Simulation summary

With DD-PBE0 on HSE06 geometries, we obtain for Fe on Ga's site next to P on N's site in wurtzite GaN (space group P63mc) (charge +1, spin 2, about C3v symmetry, nucleus: Ga with 4 N at 1.94 to 1.99 Å, 4.76 Å from the atom with the most spin) (remark: may be spin-contaminated) a ⁶⁹Ga quadrupole coupling constant of 11.4 MHz and a spin-up minus spin-down electron count in the atom's Voronoi cell of 0.002 electrons.
With PBEsol ΔSCF on HSE06 geometries, we obtain for an O atom (bonded to 1 C at 1.44 Å and 1 Si at 1.62 Å with an angle of 122°; 2.6 Å from the defect's centre; 1.0 Å into the amorphous SiO2 from the interface) at a Si dangling bond (backed by three C) (charge 0; spin moment 1 μB; 0.4 Å into the 4H-SiC from the interface) in a stack of SiO2 on 4H-SiC(1-100) (remark: atoms' shifts narrowly missed their lab check; one small model of the interface; the mean of any spin-split line) an O 1s binding energy shift relative to the average inside the defect-free amorphous SiO2 of -0.60 eV.
With rev-vdW-DF2, we obtain for an ordered monolayer of the alkyne C10H18 (R-C≡CH → RCC* + ½ H2, R = octyl) on adsorbate-free RuAl(110) (5.32 molecules/nm², 2 per cell) (remark: this kind of calculation missed its lab check; r2SCAN+rVV10's magnetism here may be an artefact; such tilts were far too large) a tail tilt ⟨θ⟩ from the surface normal of 4 degrees.
Calculations on the reaction MoOCl4 → MoOCl3* + Cl* (dissociative adsorption) on bare Al(111) surface (surface supercell of 1.10 nm²) with transition-state theory on r2SCAN+rVV10 (remark: this method missed its lab check on barriers; a lower path may exist; a structure isn't fully relaxed; the saddle may be that of another motion) yield a log10 k_ads→TS (k in s⁻¹) at 100 °C of 11.8, a log10 k_ads→TS (k in s⁻¹) at 200 °C of 11.9, a log10 k_ads→TS (k in s⁻¹) at 300 °C of 12.0 and a log10 k_ads→TS (k in s⁻¹) at 400 °C of 12.1.
Calculations on the reaction SiH4* + Br* → SiH3* + HBr* on Si-terminated Mo3Si(110) precovered with 7.4 Br per nm² (A = 1.35 nm²) with rev-vdW-DF2 (remark: this method missed its lab check on clean surfaces' barriers; the layer rearranges into a higher form than its reference, and a lower one may exist; an adsorbed state may be short-lived; the barrier may be too high, as the path starts above the reactants' lowest state; only an estimate, as no saddle converged) yield an E_a of the reverse step, with the products adsorbed apart as the reference of 2.84 eV.
With rev-vdW-DF2, we obtain for the PH3* → PH2* + H* step on a θ-CuAl2(101) slab with mixed Al/Cu termination (remark: this method missed its lab check) a forward activation barrier from the adsorbed reactant of 0.72 eV and an E_a,app (from the gas-phase reactant) of 0.11 eV.
Calculations on Ag replacing Nb (AgNb) in B-Nb2O5 (space group #15) with r2SCAN with HSE06 band edges (remark: less sure for a partly filled d or f shell; an unsure finite-size correction; the host's gap is unsure) yield a charge-state transition level (6+/5+) referenced to the VBM of 0.90 eV and a charge-state transition level (6+/5+) under the CBM of 3.16 eV.
Calculations on Be-substituted GaP (F-43m, Ga-site dopant fraction 6.25%, dopant concentration 1.5×10²¹ cm⁻³) (periodic dopants in the neutral charge state, lattice vectors of the r2SCAN-relaxed undoped host, spin-orbit effects omitted) with HSE06 on r2SCAN geometries (remark: not checked against measurements) yield a number of free holes per dopant atom of 1 and a computed undoped band-gap energy E_g0 of 2.263 eV.